Computed values

MnFe3Ni4 [I4/mmm] (uniaxial strain ε = +1.5% along [001]) was studied in MACE-MPA-0 (machine-learned potential), where its volume equals 11.5 Å³/atom.